Calculated properties

According to r²SCAN, CaMoN3 (calcium molybdenum nitride) in C2/m has a bulk modulus of 113 GPa.
According to r²SCAN+rVV10, orthorhombic Cu3Al(100) on a tetragonal ZnSb2O6(101) substrate (remark: this method failed a lab check: work of separation) has a work of separation of 2.05 J/m².
According to r²SCAN with HSE06 band edges, a GaPt gate on amorphous SiO2 (remark: a learned potential made the glass; doubtful) has a hole barrier of 4.90 eV.
According to r²SCAN+rVV10, I41/amd Mo2N(001) on Fm-3m Cu(111), fit 2 has a work of separation of 2.96 J/m², a shortest distance across of 2.30 Å and a contact potential of -1.39 eV.
According to r²SCAN+rVV10, hexagonal WN(10-10) on a tetragonal WSi2(001) substrate has a work of separation of 1.99 J/m², a shortest distance across of 1.83 Å and a contact potential of 0.416 eV.
At the r²SCAN+rVV10 level, cubic PdAs2(100) on an orthorhombic AlO2H(100) substrate shows a shortest distance across of 2.73 Å and an interface dipole of 0.225 eV.
At the r²SCAN level, CaEuAgSi3 in Fmmm shows a bulk modulus of 68 GPa.
According to HSE06, ordered In0.25Al0.75Sb in P-43m has a calculated least direct gap of 1.51 eV and a calculated band gap with spin-orbit coupling of 1.27 eV.
According to r²SCAN+rVV10, I4/mcm Hf2Ge(101) on Im-3m Nb(100), fit 3 has a work of separation of 3.93 J/m², a shortest distance across of 2.53 Å and a contact potential of -0.0146 eV.
At the r²SCAN+rVV10 level, tetragonal VNi3(101) on a tetragonal AlInAs2(100) [zincblende (110)] substrate, fit 2 shows a shortest distance across of 2.28 Å and an interface dipole of -0.0281 eV.
According to r²SCAN+rVV10, cubic YPt2(111) on a hexagonal Ru(0001) substrate has a work of separation of 4.23 J/m², a shortest distance across of 2.72 Å and a contact potential of -0.206 eV.
According to r²SCAN+rVV10 with HSE06 band edges, I-42d AgAlSe2(110) on F-43m AlAs(110) has a valence offset (film less substrate) of -0.504 eV and a conduction offset (film less substrate) of -0.171 eV.